Computed values

quartz (SiO2) (P3221), H-O pair (H_i–O_i), q = +1 by DFT-r2SCAN (remark: such values missed their lab check) -> initial-state chemical shift of the oxygen 1s binding energy for one atom 0.5 Å from the centre of the defect, referenced to the perfect lattice 3.70 eV, initial-state chemical shift of the oxygen 1s binding energy for one atom 1.7 Å from the centre of the defect, referenced to the perfect lattice 4.75 eV, initial-state chemical shift of the oxygen 1s binding energy for one atom 2.1 Å from the centre of the defect, referenced to the perfect lattice 1.38 eV, initial-state chemical shift of the oxygen 1s binding energy for one atom 2.4 Å from the centre of the defect, referenced to the perfect lattice 0.90 eV, initial-state chemical shift of the oxygen 1s binding energy for one atom 2.6 Å from the centre of the defect, referenced to the perfect lattice 1.30 eV, initial-state chemical shift of the oxygen 1s binding energy for one atom 2.9 Å from the centre of the defect, referenced to the perfect lattice 1.29 eV